At the HSE06 level, Sc2O2Te (space group P-3m1, No. 164) (remark: doubtful: it includes the strain energy of another functional's geometry) shows a ΔE_f of -2.9 eV/atom. At the PET-OMat-S (machine-learned potential) level, CaCu3Si (space group I4mm, No. 107) shows a mean atomic volume of 17 A^3/atom.